Simulation summary

| Crystal | Theory | Result |
|---|---|---|
| Cu Σ3(111) grain boundary (structure 2, 9-fold supercell) with O at interstitial site 1 | PET-MAD (a learned potential) | energy of segregation per defect -0.257 eV; grain boundary formation energy 0.0152 J m-2; GB expansion e_GB 0.136 Å |
| B for Si in plane 3 (site 2, with 4 Si as neighbours) at a contact of amorphous Ti0.50Si0.50 on Si, sample 22 | PET-MAD (a learned potential, unrelaxed) | segregation energy relative to the bulk -0.07 eV |